compound & space group & case & theory & remark & result \\
\hline
MgZnO2 & Pmc21 & Au on Mg's site, an ordered alloy & r2SCAN with HSE06 band edges & such peaks were too low in GaN; this method missed its lab check on levels & peak photon energy emitted if hole capture by the -1 charge state is radiative 1.52 eV \\
Ta in place of one Si atom 0.3 Å below the Si-terminated C49-TiSi2(021) surface & - & axes a < c < b & BEEF-vdW on rescaled rev-vdW-DF2 geometries & the same calculation in rev-vdW-DF2 missed its lab check on pure metals; the real surface would probably be partly covered by its own adatoms & E$_{sub}$ (Ta replacing Si, solid Ta and Si as references) 1.93 eV; segregation energy relative to the equivalent site 5.1 Å below the surface (negative if this site is favored) -0.29 eV \\
fluorinated bixbyite Y$_{2}$O$_{3}$(111), with 9.3 F per nm² & - & etch step *YF2 + *O + HF(g) + H2O(g) → *YF2-F + *O-H + H2O(g) (HF splitting its H-F bond over YF2 and O, with H2O as the proton's relay), initial-state d(Y–O) = 2.20, 2.22, 2.28, 2.33 Å, d(Y–F) = 2.29, 2.38 Å, 1.94 nm² surface cell & r2SCAN+rVV10 & not checked against measurements; no saddle was found; the barrier from the intact adsorbed state is unknown; the surface has many forms, and lower ones may exist & activation energy relative to the start of the reaction path 0.00 eV; overall activation barrier including desorption (largest uphill energy difference from any state to a later one) 0.61 eV \\
hexagonal gallium(III) nitride & - & F$_\text{i}$-In$_\text{Ga}$ pair, charge 0, spin 1/2, about C1 symmetry, nucleus: Ga with 4 N at 1.91 to 1.94 Å, 1.91 Å from the atom with the most spin & hybrid DFT (HSE06) & this charge is never the stable one; the isotropic part lacks core polarization & A$_{iso}$(⁶⁹Ga) -97.6 MHz; anisotropic part (A∥ − a$_{iso}$)/2 of the ⁶⁹Ga hyperfine interaction 4.19 MHz \\
fluorinated monoclinic ZrO2(-111), with 18.0 F per nm² & - & etch step HCl(g) → Cl (on 1 Zr) + H (on 1 O), with the surface's Zr-F, Zr-F and Zr-F formed, and F-Zr, Zr-F and Zr-F parted (HCl splitting its H-Cl bond, starting over Zr and O), 1.33 nm² cell & rev-vdW-DF2//r2SCAN+rVV10 & not checked against measurements; the surface is metastable, as it has a lower form & reactant adsorption energy (negative if bound) -0.30 eV; reaction energy from separated reactants to product 0.66 eV \\
decomposition of surface-bound MoOCl$_{4}$ to surface-bound MoCl$_{4}$ and O on Mo(110) with 5.3 coadsorbed NH per nm² & - & simulation cell of 1.12 nm² in the surface plane & RPBE//rev-vdW-DF2 & the layer rearranges into a higher form than its reference, and a lower one may exist; any barrier to entering the layer is left out & transition-state energy relative to the gas-phase reactant -3.13 eV \\
In-Ga-Zn oxide (amorphous, 2:1:3 metal atomic ratio) & - & O atom (bonded to 1 In, 1 Ga and 1 Zn at 1.81 to 2.12 Å), undefected host, quenched structure no. 5 & r2SCAN with semicore states & such values missed their lab check; a learned potential made the glass & ¹⁷O quadrupolar coupling constant C_Q 4.26 MHz \\
bilayer of MoSiGeN4 (N-Ge-N-Mo-N-Si-N from the bottom) on WSi2N4 in AbBcBbA CbBaBbC stacking & - & sites labeled bottom to top, uppercase for anions and lowercase for cations, strained to the same lattice parameter & r2SCAN+rVV10 & not checked against measurements & ΔE relative to AbBcBbA BaAcAaB stacking 39.15 meV per unit cell; d$_{int}$ (distance between the layers' facing atomic planes) 3.036 angstrom; potential step (top vacuum minus bottom vacuum) 555.2 mV; interlayer C-mode frequency (rigid-layer approximation) 9.8 cm-1; rigid-layer compressional mode frequency 27.9 cm-1; 2D electron density lost by the bottom layer to the top layer 0.62 ×10¹² cm⁻² \\
Si–O bond cleavage in Si(OSiH$_{3}$)F$_{2}$-OSiH$_{3}$ (a cluster model of SiO$_{2}$) by OH⁻ in aqueous solution & - & associative attack at 1 molar etchant, with 2 more water molecules included explicitly & PBE0-D3(BJ)/SMD//B3LYP-D4 & this method missed its lab check & activation free energy at 25 °C (largest rise from the reactants or any earlier minimum) 56.3 kJ mol⁻¹; base-10 logarithm of the per-bond Eyring rate in s⁻¹ at 25 °C and an etchant concentration of 1 mol L⁻¹ 2.9 \\
Cl_Co at the CSL interface between B20-type CoSi(001) and Ru(0001) & - & one impurity atom per 0.96 nm², near-coincidence match of 5:15 surface cells, in-plane rotation 11.6°, misfit accommodated by straining the ruthenium 2.5% and -1.4% & DFT (PBEsol) & the same calculation in r2SCAN missed its lab check; an idealized interface, with no sites tried inside the Ru; the interface was relaxed in a higher electronic state; the conductor would break within itself first & Rice-Wang change in cleavage work per impurity atom (negative when embrittling), impurity left on the CoSi side of the cleaved interface -4.41 eV \\
magnesium aluminum oxide spinel & Fd-3m, no. 227 & C$_\text{O}$ defect & hybrid DFT (HSE06) & this charge state isn't settled & nearest-neighbour C–O distance, charge state +6 1.27 angstrom; C displacement from the ideal lattice site, charge state +6 2.57 angstrom \\
SiGe (F-43m) with Mg on 3.12% of the Si sites (7.3×10²⁰ cm⁻³) & - & ordered alloy, periodic array of neutral dopants, at the undoped r2SCAN lattice, no spin-orbit coupling & TASK on r2SCAN geometries & not checked against measurements; one dopant per cell can't show mixed charge states & ratio of free-hole concentration to dopant concentration 2 \\